Calculated properties

amorphous Si3N4 with NH2 and NH surface densities of 4.3 and 4.3 nm⁻², respectively, Si atom (in F3Si; bonded to 3 F, and to N of the surface) of reacted SiF4 (split into F3Si (on N) and F (on Si)), coverage 0.86 per nm²
functional: r²SCAN+rVV10
remark: one small patch, and a learned potential made the glass; the surface is metastable, as it has a lower form; other products may be lower
d_min(Si–F): 1.58 Å
length of the longest silicon–fluorine bond: 1.59 Å
length of the Si-N bond to the substrate: 1.67 Å
perpendicular height above the outermost heavy atom of the adsorbate-free substrate: 1.1 Å

surface reaction SiH2Cl(a) → SiHCl(a) + H(a) on the Si termination of hexagonal MoSi2(10-11)
functional: harmonic transition-state theory on r²SCAN+rVV10//rev-vdW-DF2
remark: the same calculation in rev-vdW-DF2 missed its lab check on barriers; a pose with a barely broken bond is lower; no saddle, as the path falls straight to the products
log10(k_f/s⁻¹) at 200 °C: 13.0
log10(k_f/s⁻¹) at 300 °C: 13.1
log10(k_f/s⁻¹) at 400 °C: 13.1

Σ97 (940)[001] symmetric tilt grain boundary in fcc Al
functional: r2SCAN meta-GGA
remark: this method missed its lab check
grain boundary formation energy: 0.704 J m-2
area-normalised excess volume: 0.54 Å

a-In-Ga-O (cation ratio In:Ga = 1:2), Ga atom (bonded to 6 O; 3.71 Å from the defect) at an O vacancy holding one H (charge -1; as H on metal; the missing O was bonded to 2 In and 1 Ga; nearest metals Ga at 1.5 Å, In at 2.0 Å, In at 2.4 Å, Ga at 3.0 Å and Ga at 3.4 Å)
functional: LAK on r²SCAN geometries
remark: such values missed their lab check; a learned potential made the glass; metals trap two of the electrons, and in HSE06 such forms are almost never as stable as charge +1
nuclear quadrupole coupling constant C_Q of ⁷¹Ga: -20.1 MHz

oxygen vacancy in low-density amorphous InGaZnO4 (5.53 g/cm³), 168-atom sample no. 4
functional: HISS
remark: a learned potential made the glass; not checked against measurements; corrected for the glass's own relaxation
effective long-range hopping barrier with the deepest site as energy zero, charge +2: 1.49 eV

Ge–H oxidation reaction between Ge(OH)3-H and H2O2 in water, 3 further explicit waters, etchant at 1 mol/L, an alternative to the lowest path found, multistep oxidation
functional: ωB97M-V/C-PCM//B3LYP-D4
remark: this method missed its lab check; probably too high, as this functional overestimates saddles with a long O-O bond; ωB97M-V's barriers for Ge and SiGe are far above those from measured etch rates
Gibbs energy of activation at 25 °C taken as the largest increase from the reactants or any preceding minimum: 136.3 kJ/mol

Si(111):H with one H per top Si, etch step Br2(g) → Br (on a further H) + Br (on a further Si), with the surface's Si-Si and Si-H parted, which frees HBr (the first reaction of Br2 near the Si-Si back bond of (*Si)2SiBr2; once the site has reacted with 1 HBr), 1.15 nm² cell
functional: transition-state theory on RPBE//r²SCAN+rVV10
remark: r2SCAN+rVV10 missed its lab check on barriers; another bond may react more easily
log10 r (r in s⁻¹ per free site) from the gas phase at 1 Torr, 25 °C: -14.7
log10 r (r in s⁻¹ per free site) from the gas phase at 1 Torr, 250 °C: -7.6
log10 r (r in s⁻¹ per free site) from the gas phase at 1 Torr, 600 °C: -3.7

gaseous Ti(SiH3)Cl3, name: trichloro(silyl)titanium
functional: ωB97M-V//ωB97X-D3(BJ)
remark: not checked against measurements
vertical ionization potential: 9.78 eV
adiabatic IP (cation undergoes rearrangement): 7.64 eV
E(neutral) − E(anion) with both at the neutral equilibrium geometry: 2.21 eV
EA (adiabatic): 2.83 eV
E(neutral) − E(anion) at the anion's equilibrium geometry: 3.26 eV

W(NH2)2⁺ + NH2⁻ channel in the electron-impact ion-pair dissociation of gas-phase W(NH2)3
functional: PBE0-D3(BJ)//ωB97X-D3(BJ)
remark: not checked against measurements
thermochemical threshold at 0 K: 10.02 eV

reaction Ti(CH3CH(CH3)O)* + H* → Ti* + CH3CH(CH3)OH* on Al-terminated γ-TiAl(110)
functional: r²SCAN+rVV10//rev-vdW-DF2
remark: this method puts whole depositions too far uphill; the energy of spin polarization is rev-vdW-DF2's; the slab's lower magnetic state isn't used
reaction energy at infinite separation of the adsorbed species: 1.98 eV

pristine W(110), reaction Hf(MeCp)2Me(OMe) → C14H19HfO* + H* (by C-H scission; Hf(MeCp)2Me(OMe) = methoxo(methyl)bis(methylcyclopentadienyl)hafnium) at a full inhibitor layer of (dimethylamino)trimethylsilane (bound by SiMe3(NMe2) → SiC5H14N* + ½ H2; 2.0 per nm²), 1.48 nm² cell, gas at 10 Pa
functional: transition-state theory on rev-vdW-DF2//r²SCAN+rVV10
remark: not checked against measurements; from a constrained structure, not a true saddle; the inhibitors move aside, over an unknown barrier; the top may be a constrained point on the way into the layer; with estimated vibrations
Arrhenius activation energy referenced to the adsorbed state at 250 °C: 0.73 eV
log10 of the surface reaction rate constant relative to the adsorbed state, k in s⁻¹, T = 250 °C: 3.0
log10 of the reverse rate constant in s⁻¹ at 250 °C: 4.9
log10 of the reaction probability at 250 °C: -11.6

a-In-Ga-O (cation ratio In:Ga = 1:1), Ga atom (bonded to 4 O at 1.83 to 1.88 Å), defect-free, quenched sample 2
functional: LAK on r²SCAN geometries
remark: such values missed their lab check; a learned potential made the glass
nuclear quadrupole coupling constant C_Q of ⁷¹Ga: 14.1 MHz